At the HSE level, In2GeSe (space group #166) shows a computed band-gap energy of 0.00 eV.